DFT results

According to r2SCAN+rVV10, amorphous Te-Ge-Se-S (27 at.% Ge, 27 at.% Se and 10 at.% S, balance Te) (remark: a learned potential made the glass) has a harmonic specific heat at 100 K of 0.195 J/g·K, a harmonic specific heat at 150 K of 0.230 J/g·K, a harmonic specific heat at 200 K of 0.247 J/g·K, a harmonic specific heat at 250 K of 0.257 J/g·K, a harmonic specific heat at room temperature of 0.262 J/g·K and a harmonic specific heat at 400 K of 0.268 J/g·K.